Calculated properties

monoclinic Cd$_2$Hg$_4$S$_3$Se$_3$ (Cm, monoclinic), -0.8% biaxial strain in the (100) plane | WC | computed E$_g$: 0.00 eV